First-principles data

According to r²SCAN, BaNdGaO4 (space group No. 19) (evaluated at temperature T = 300 K) has a phonon frequency below which 50% of the heat is carried for a grain size of 100 nm of 54 cm-1 and a phonon frequency below which 90% of the heat is carried for a grain size of 100 nm of 187 cm-1.
At the r²SCAN level, Mn3Fe2Ge3 (space group No. 193) shows a dω_max/dP of 5.7 cm-1/GPa, a Grüneisen parameter of the highest-frequency mode of 2.07, a lowest mode Grüneisen parameter γi, excluding modes below 50 cm-1 of 0.91 and a B0 of 116 GPa.
According to r²SCAN, ZrIr (space group Cmcm) has a Zr RMS displacement per axis at 0 K of 0.035 angstrom and an Ir RMS displacement per axis at 0 K of 0.031 angstrom.
According to r2SCAN+U, MnB2S4O16 (space group No. 14) has an average on-site force constant of Mn of 123 N/m, an average on-site force constant of B of 486 N/m, an average on-site force constant of S of 1282 N/m and an average on-site force constant of O of 420 N/m.
According to r2SCAN+SOC, hole transport in beta-lithium beryllium silicate has a thermoelectric power at 900 K and a carrier density of 1e+18 cm⁻³ of 848 uV/K, a thermoelectric power at 900 K and a carrier density of 1e+19 cm⁻³ of 650 uV/K, a thermoelectric power at 900 K and a carrier density of 1e+20 cm⁻³ of 452 uV/K and a thermoelectric power at 900 K and a carrier density of 1e+21 cm⁻³ of 257 uV/K.
According to r²SCAN, RbHoO2 (space group No. 166) has a dω_max/dP of 5.2 cm-1/GPa, a Grüneisen parameter of the highest-frequency mode of 0.96, a lowest mode Grüneisen parameter γi, excluding modes below 50 cm-1 of 0.92 and a B0 of 90 GPa.
According to r²SCAN, Cu2MnGeSe4 (space group No. 31) has a Cu RMS displacement per axis at 0 K of 0.054 angstrom, a Mn RMS displacement per axis at 0 K of 0.052 angstrom, a Ge RMS displacement per axis at 0 K of 0.042 angstrom and a Se RMS displacement per axis at 0 K of 0.044 angstrom.
According to r2SCAN+U and HSE06, cobalt(II) oxide (space group No. 166) has a highest polar longitudinal optical phonon frequency of 581 cm-1. In experiments on CoO (rock-salt, Fm-3m), the zone-centre LO phonon is 552 cm⁻¹ (298 K, IR reflectance).
According to r2SCAN+SOC, electron transport in eulytite-type bismuth germanate has a maximum S²σ/τ at 300 K of 10 ×10¹⁰ W/(m K² s), a maximum S²σ/τ at 600 K of 12 ×10¹⁰ W/(m K² s) and a maximum S²σ/τ at 900 K of 13 ×10¹⁰ W/(m K² s).
At the r²SCAN level, MgHgS2 (space group No. 160) shows an atomic volume of 24 Å³/atom.
According to r2SCAN+rVV10, CoS (space group C2/m) (remark: without LO-TO splitting) has a highest Γ-point phonon frequency of 372 cm-1.
At the r²SCAN level, Ti4GeSi7 (space group I212121) (at 600 K) (remark: metallic, and in good metals electrons carry most of the heat; by r2SCAN, their part is 52 W/(m K) at 300 K; the lattice part leaves out scattering by electrons, so may be too high) shows a lattice thermal conductivity of 5.8 W m⁻¹ K⁻¹, a phonon thermal conductivity of the isotopically pure crystal of 5.9 W m⁻¹ K⁻¹, a lattice thermal conductivity of a polycrystal with 100 nm grains of 3.9 W m⁻¹ K⁻¹, a lattice thermal diffusivity (D_lat) of 2.1 mm²/s, a volumetric specific heat at constant volume of 2.81 MJ/(m³ K) and a mode-heat-capacity-weighted average anharmonic linewidth as a percentage of frequency of 1.1.
According to r²SCAN, GaOF (space group No. 92) (evaluated at temperature T = 300 K) has an a-axis phonon thermal conductivity κph of 6.0 W m⁻¹ K⁻¹, a b-axis lattice thermal conductivity of 6.0 W m⁻¹ K⁻¹ and a lattice thermal conductivity along the c axis of 18 W m⁻¹ K⁻¹.
According to r²SCAN, Mg2GaPN4 (space group Pmn21) (at 600 K) has a wavenumber below which vibrational modes carry 50% of the heat current of 91 cm-1 and a wavenumber below which vibrational modes carry 90% of the heat current of 243 cm-1.
At the r²SCAN level, Ca4ZnO5 (space group No. 79) shows a Ca RMS displacement per axis at 0 K of 0.044 angstrom, a Zn RMS displacement per axis at 0 K of 0.050 angstrom and an O RMS displacement per axis at 0 K of 0.059 angstrom.
At the HSE06+SOC level, holes in BaSrMgP2 (space group Cmc21) shows a highest power factor normalised by the relaxation time at 300 K with a Seebeck coefficient of magnitude no less than 100 microvolts per K of 5.8 ×10¹⁰ W/(m K² s).
At the r²SCAN level, Mg3HgS4 (space group P-43m) (at 300 K) shows a lattice thermal conductivity of 5.4 W m⁻¹ K⁻¹, a phonon thermal conductivity of the isotopically pure crystal of 5.5 W m⁻¹ K⁻¹, a lattice thermal conductivity of a polycrystal with 100 nm grains of 3.8 W m⁻¹ K⁻¹, a lattice thermal diffusivity (D_lat) of 3.4 mm²/s, a volumetric specific heat at constant volume of 1.58 MJ/(m³ K) and a mode-heat-capacity-weighted average anharmonic linewidth as a percentage of frequency of 1.6.
At the r²SCAN level, the Hf 4f photoelectron line of ScHf3N (space group No. 31) (reference: hafnium, in space group 194) shows a binding energy below the Fermi energy of 13.95 eV, a BE shift of -0.25 eV, an initial-state term of the binding energy shift ΔEB of -0.33 eV and a core-level shift due to final-state effects of 0.08 eV.
At the r2SCAN+SOC level, holes in Y2BeO4 (space group Pnma) shows a thermoelectric power at 900 K and a carrier density of 1e+18 cm⁻³ of 803 uV/K, a thermoelectric power at 900 K and a carrier density of 1e+19 cm⁻³ of 605 uV/K, a thermoelectric power at 900 K and a carrier density of 1e+20 cm⁻³ of 407 uV/K and a thermoelectric power at 900 K and a carrier density of 1e+21 cm⁻³ of 218 uV/K.
According to r2SCAN+rVV10, TlSmSe2 (space group No. 166) has a Tl RMS displacement per axis at 0 K of 0.045 angstrom, a Sm RMS displacement per axis at 0 K of 0.037 angstrom and a Se RMS displacement per axis at 0 K of 0.044 angstrom.
At the r²SCAN level, C40 tantalum digermanide shows a direction-averaged coefficient of linear thermal expansion (CLTE) at 300 K of 9.5 ppm/°C, a mean CLTE, 300 K to 1000 K of 9.9 ppm/°C, a direction-averaged linear thermal expansivity at 300 K from a full quasi-harmonic calculation of 10.0 ppm/°C, a mode-averaged Grüneisen parameter ⟨γ⟩ at T = 300 K of 1.85, a (∂P/∂T)_V at 300 K of 4.6 MPa/K and a zero-point volume expansion of 0.35 % of volume.
According to r²SCAN, NaTmS2 (space group No. 166) has a Fröhlich polaron constant α of conduction electrons of 1.87, a polaron binding energy E_pol (electron) of 73 meV, a polaron effective mass m*p (electron) of 0.80 m_e, a Fröhlich coupling constant α for holes of 2.24, a binding energy E_pol of a hole polaron of 87 meV and a polaron mass for holes of 1.5 m_e.
At the r²SCAN level, SrCa3Ge2 (space group Pmc21) shows a Fröhlich polaron constant α of conduction electrons of 0.568, a polaron binding energy E_pol (electron) of 12 meV, a polaron effective mass m*p (electron) of 0.30 m_e, a Fröhlich coupling constant α for holes of 0.897, a binding energy E_pol of a hole polaron of 19 meV and a polaron mass for holes of 0.63 m_e.
According to r2SCAN+U and HSE06, CoMnP2O7 (space group No. 1) has a position of the strongest infrared absorption band of 1068 cm-1, a highest infrared intensity among the vibrational modes of 1613 km/mol, a sum of infrared (IR) band intensities of 8650 km/mol and a highest polar longitudinal optical phonon frequency of 1219 cm-1.
According to r²SCAN, aluminum titanate (space group No. 36) has a wavenumber of the most intense Raman band of 847 cm-1, a percent area of the most intense Raman band of 12, an absolute Raman efficiency of the dominant peak of 130 ×10⁻⁹ per cm per sr, a Raman efficiency summed over all modes of 1100 ×10⁻⁹ per cm per sr and an average electronic dielectric constant of 3.85.
At the r²SCAN level, Cu3MnSe4 (space group No. 121) shows a copper phonon band centre of 135 cm-1, a manganese phonon band centre of 179 cm-1 and a selenium phonon band centre of 142 cm-1.
According to r²SCAN, DyOF (space group R-3m) (remark: without LO-TO splitting) has a highest Γ-point phonon frequency of 490 cm-1.
According to r²SCAN, scheelite-type barium molybdate has a high-frequency dielectric constant of 3.38, an ε0 − ε∞ of 6.05, a refractive index (RI) of 1.84, a birefringence of 0.007, a R (below Eg) of 0.087 and an optical polarizability of 10.6 Å³ per formula unit.
According to r2SCAN+rVV10, WMoTe2S2 (space group No. 187) has an rms thermal displacement of W atoms parallel to c at 298 K of 0.069 angstrom, an rms vibrational amplitude of tungsten in a direction perpendicular to c at 298 K of 0.065 angstrom, an rms thermal displacement of Mo atoms parallel to c at 298 K of 0.063 angstrom, an rms vibrational amplitude of molybdenum in a direction perpendicular to c at 298 K of 0.074 angstrom, an rms thermal displacement of Te atoms parallel to c at 298 K of 0.074 angstrom and an rms vibrational amplitude of tellurium in a direction perpendicular to c at 298 K of 0.075 angstrom.
At the r²SCAN level, Cu2GaBSe4 (space group No. 82) (evaluated at temperature T = 600 K) shows an a-axis phonon thermal conductivity κph of 2.5 W m⁻¹ K⁻¹, a b-axis lattice thermal conductivity of 2.5 W m⁻¹ K⁻¹ and a lattice thermal conductivity along the c axis of 2.6 W m⁻¹ K⁻¹.
According to r2SCAN+U and HSE06, MnTi3V2(PO4)6 (space group No. 146) (remark: signs depend on the cell's orientation) has a piezoelectric constant e11 of 0.09 C/m², a piezoelectric constant e14 of -0.02 C/m², a piezoelectric constant e15 of -0.13 C/m², a piezoelectric constant e22 of -0.02 C/m², a piezoelectric constant e31 of -0.20 C/m² and a piezoelectric constant e33 of -0.68 C/m².
According to r2SCAN+SOC, electrons in Ag2ZnSnTe4 (space group I-4) (remark: The undoped crystal's own electrons and holes change the coefficient by 10 μV/K or more up to 10¹⁸ per cm³ at 600 K and up to 10¹⁹ at 900 K, and the second set's often at heavier doping and lower temperature too. Those values hang on the gap, and on giving electrons and holes the same relaxation time. r2SCAN usually makes a gap too narrow. HSE06 gives these bands a gap of 0.69 eV) has a thermoelectric power at 600 K and a carrier density of 1e+18 cm⁻³ of -281 uV/K, a thermoelectric power at 600 K and a carrier density of 1e+19 cm⁻³ of -231 uV/K, a thermoelectric power at 600 K and a carrier density of 1e+20 cm⁻³ of -120 uV/K and a thermoelectric power at 600 K and a carrier density of 1e+21 cm⁻³ of -53 uV/K.